First-principles data

BaGeO3 (P-1, no. 2) / r²SCAN+rVV10 / theoretical density: 5.01 g/cm³ / atomization energy per atom: 5.46 eV per atom; vs experimental value: BaGeO3 (hexagonal): density 4.73 g/cm³